DFT results

r²SCAN+rVV10 gives a top Mn atom (originally bonded to 5 Cl) carrying 2 N2H4 on MnCl2 surface with (10-14) orientation (1.58 nm² cell) a Bader charge of the Mn atom of 1.43 e, a total Bader charge of the ligands of 0.15 e, an outward displacement of the Mn atom of 0.43 Å, a length of the Mn atom's shortest bond to the surface of 2.51 Å and a number of the Mn atom's remaining bonds to the surface of 4.